compound & symmetry & case & method & DOS near E$_F$ (about ±0.2 eV) [states/eV per atom] \\
\hline
WCr(001) surface & P4/nmm & 18.0 Å thick film & r2SCAN meta-GGA & 0.833 \\
Pt6Ga8Si & R-3 & (10-11) surface, 11.7 Å film & HSE06 hybrid DFT & 0.229 \\
W$_7$Co$_6$(10$\bar{1}$1) surface & R$\bar{3}$m & 12.2 Å thick film & r2SCAN+rVV10 & 0.937 \\
HfNb$_2$WN$_4$ & P$\bar{6}$m2 & - & r2SCAN meta-GGA & 0.380 \\
AuPd$_2$InSn$_2$(11$\bar{2}$0) surface & P$\bar{3}$m1 & 6.8 Å thick film & HSE06 hybrid DFT & 0.330 \\
Sn$_3$Ge$_4$C(11$\bar{2}$0) surface & P3m1 & 10.1 Å thick film & r2SCAN meta-GGA & 0.272 \\
Sc$_2$SbSe(11$\bar{2}$0) surface & R$\bar{3}$m & 9.9 Å thick film & DFT (PBEsol) & 0.507 \\
Zr$_8$Cu(001) surface & I4/mmm & 6.3 Å thick film & vdW-DF3-opt2 & 1.446 \\
Hf2ZrNbS8 & Pm & sheet, 1 layer & HISS+SOC & 0.214 \\
KLaNb$_2$O$_6$(100) surface & I$\bar{4}$2m & 11.3 Å thick film & DFT (PBEsol) & 0.343 \\
CaLa$_2$Cu$_3$(110) surface & P4/mmm & 10.0 Å thick film & DFT-LDA & 0.924 \\
Ga$_2$PSb & - & film with its surfaces parallel to the (010) planes, approximately 7 Å in thickness, {11-20}-oriented in the parent hexagonal frame, boron in place of the outermost gallium & DFT (PBEsol) & 0.336 \\